Calculated properties

HISS gives GdCoSi3 [Fmm2] a density of electronic states g(E) within roughly 0.4 eV on either side of the Fermi level of 0.217 states/eV per atom, a spin polarization near the Fermi level of 3.02 % and a largest atomic spin magnetic moment of 7.068 μ_B.

GGA-PBEsol predicts that CdMg3S2Te2 [Pm, monoclinic] (-0.75% (001) biaxial strain) (remark: without LO-TO splitting) has a top zone-centre optical mode of 347 cm-1.

MACE-MPA-0 (machine-learned potential) predicts that Ta3W2Nb [Cmm2, orthorhombic] (remark: without LO-TO splitting) has a top zone-centre optical mode of 179 cm-1.

r²SCAN predicts that Sr2SeH2 [I4/mmm, tetragonal] (+6.75% shear deformation between [110] and [001]) has a total energy per atom referenced to zero strain of 5.229 meV per atom and a shearing stress (τ) of 1.274 GPa.